Computed values

DD-RSH-CAM run on monoclinic arsenic triselenide in P2₁/c, monoclinic, Bi atom occupying a Se lattice site, 4e Wyckoff site, 2 As neighbours, mean distance 2.45 Å finished: d_min(Bi–As), q = -1 = 2.75 Å, magnitude of the Bi displacement from its lattice site for defect charge -1 = 0.49 Å